HfGe2TiO8 in C2/m, +2% biaxial strain in the (010) plane by r²SCAN -> volume 10.7 Å3/atom